DFT results

Compound	Space group	Case	Functional	net magnetization [μB per atom]	observed
Fe3GeS4O	P-6m2	-	SCAN	1.3	-
Zn2SmNd	Fm-3m	-	r2SCAN meta-GGA	2.5	-
CoCu	P4/mmm	-	DFT (PBEsol)	0.8	-
ordered Mn3In0.5Ga0.5C	P4/mmm	under biaxial strain of +3% in the (001) plane	DFT (PBE)	1.2	-
SnMn2NiO6	R3	under biaxial strain of -1.5% in the (0001) plane	MS2	0.6	-
NiCo2Ru3	P-3m1	-	DFT (PBEsol)	0.5	-
B2 FeV	-	-	DFT-LDA	0.3	saturation moment per atom = 0.49 μB (CuZn type, 0 K, ordered state)
Cu2CoSnSe4	I-42m	-	DFT (PBE)	0.3	-
Gd2AuAs4	P-4m2	-	PW91	2.0	-
MgCuZn4O6	P3m1	on the lattice of MgCdZn4O6	DFT (PBEsol)	0.0	-
VCuCl2F	C2/m	at 4.5 GPa	revTPSS	0.0	-
Fe3C	Cmcm	at 6 GPa	DFT (PBE)	1.3	Fe3C (cementite, Pnma) at ambient pressure: saturation moment per atom = 1.2 μB (291 K, average per Fe atom at 18 C)